Calculated properties

| compound | space group | functional | result | lab value |
|---|---|---|---|---|
| In2GaAs3 | P-3m1 | GGA-PBEsol | calculated density 6.814 g/cc; mean NN distance 2.742 angstrom; a-axis lattice constant 3.940 angstrom; cell length c 9.501 angstrom; average nearest-neighbor distance at the 6-coordinate As site 2.774 angstrom | - |
| MoB | P-6m2 | GGA-PBEsol | calculated density 7.941 g/cc; mean NN distance 2.260 angstrom; a-axis lattice constant 2.939 angstrom; cell length c 2.984 angstrom; average nearest-neighbor distance at the 6-coordinate B site 2.260 angstrom | MoB (α, I41/amd): density = 8.65 g/cm³ |